Calculated properties

| compound | case | method | remark | result |
|---|---|---|---|---|
| antiparallel bilayer of CdI2-type ZnBr2 on HfSe2 with its upper layer shifted 1/6 of the cell's long diagonal from AbC CbA stacking | site labels read bottom to top with capitals for anions, layers strained to one common lattice, AbC AcB stacking at 1/3 | r2SCAN+rVV10 | not checked against measurements | E_tot − E_tot(AbC AcB stacking) 40.24 meV per unit cell; vertical separation between the closest atomic planes of neighboring layers 3.558 angstrom; electrostatic potential step Δφ across the slab (vacuum above minus below) 94.7 mV |
| polar orthorhombic Hf0.5Zr0.5O2 (space group 29) with cation-site Ga at 12.5% and compensating O vacancies on 3.12% of the O sublattice | coherent with the (111) plane of the polar phase at 0% biaxial strain, in its own most stable orientation, one SQS supercell (Hf14Zr14Ga4O62) | HSE06 on r2SCAN+rVV10 geometries | not checked against measurements | theoretical band gap Eg (counting any defect levels) 5.43 eV |